{"formula": "orthorhombic CsAg2Cl3", "sg": "Immm, no. 71", "xc": "MS1", "volume [Å³ per atom]": 29.5}
{"formula": "orthorhombic TlInS", "sg": "Cmcm, no. 63", "case": "-1.6% biaxial strain in the (001) plane", "xc": "r²SCAN", "volume [Å³ per atom]": 27.6}
{"formula": "rhombohedral BaLaNO", "sg": "R3m, no. 160", "case": "+1.5% biaxial strain in the (10-10) plane", "xc": "r²SCAN", "volume [Å³ per atom]": 20.3}
{"formula": "RbLiZnTe2", "sg": "P3m1", "xc": "r²SCAN", "volume [Å³ per atom]": 31.0}
{"formula": "orthorhombic Co2ZnGe", "sg": "Cmmm, no. 65", "xc": "HSE06", "volume [Å³ per atom]": 11.5}
{"formula": "rhombohedral ZnHfO3", "sg": "R-3, no. 148", "xc": "LAK", "volume [Å³ per atom]": 11.8}
{"formula": "rhombohedral WTi2VC4", "sg": "R3m, no. 160", "xc": "MACE-MPA-0 (machine-learned potential)", "volume [Å³ per atom]": 9.9}
{"formula": "tetragonal FeCo2PdN", "sg": "P4/mmm, no. 123", "xc": "OFR2", "volume [Å³ per atom]": 10.8}